Simulation summary

crystal & space group & system & method & remark & phonon frequency (below which 50% of the heat is carried) [THz] & phonon mean free path (below which 50% of the heat is carried) [nm] \\
\hline
3C-SiC & F-43m & Au on Si's site, neutral, 3 unpaired electrons, 1e20 defects/cm³, 300 K, relaxation-time approximation & HSE06 (partly with r²SCAN force constants) + T-matrix and Boltzmann transport & the same calculation in r2SCAN missed its lab check; leaves out scattering by the defect's spin or reorientation; from a small supercell, whose images affect the defect strongly & 6.3 & 120 \\